First-principles data

Within r2SCAN + SOC, Ti₃MnB₄ (Pmmm) is found to have a magnetic anisotropy constant of 0.053 MJ/m³ and a magnetic anisotropy energy of 0.026 meV per magnetic atom.

HfGeS₄ (Cmc2₁) was studied in r2SCAN + SOC, where its valence spin splitting equals 0.00 meV and its conduction spin splitting equals 2 meV.

Within r2SCAN+rVV10, RbAuPSe₂S (C2/m) is found to have an electron mass (along b) of 0.19 m_e, an electron mass (along c) of 0.48 m_e and an electron mass (normal to the bc plane) of 1.6 m_e.

Sc₆NiAg₂ (Amm2) was studied in r2SCAN, where its site moments (Ni) equals 0.11 μB.

Ba₂InPaO₆ (Fm-3m) was studied in r2SCAN shifted to the HSE06 gap + SOC, where its refractive index at long wavelengths equals 1.95, its electronic permittivity equals 3.79, its refractive index at 589 nm equals 1.98, its Abbe number equals 45, its onset of direct absorption at 1 per μm equals 5.59 eV and its computed onset above band gap equals 0.70 eV.

RbLiS (P4/nmm) was studied in r2SCAN, where its distance to the next valence band equals 0.00 eV.

Within r2SCAN, Hf₂MnRu (Fm-3m) is found to have a colour CIELAB (L*) of 75, a colour CIELAB (a*) of -1, a colour CIELAB (b*) of -2 and a colour CIELAB (C*) of 2.

Within r2SCAN, Sc₂Ag₂C (R-3m) is found to have a permittivity at 633 nm (ε1) of 1.6 and a permittivity at 633 nm (ε2) of 19.